Calculated properties

AuNiSn [P-62m], (11-20) biaxial strain, ε = +0.8% | PET-OMAD-S (machine-learned potential) | mean atomic volume 16.5 Å^3/atom
ordered Sn0.5Si1.5O3 [R3], in the unit cell of SnGe3O6 | DD-PBE0 | computed band gap 3.27 eV
NiAg2CuO4 [P2/m] | r2SCAN | average DOS within approximately ±0.2 eV of the Fermi level 0.283 states/eV per atom | spin polarisation near the Fermi level 6.82 % | max. atomic spin moment m_s 0.864 μB
Zr2Hf2Ge3 [C2/m], in the unit cell of Zr2Ti2Ge3 | r²SCAN-L | average DOS within approximately ±0.2 eV of the Fermi level 0.491 states/eV per atom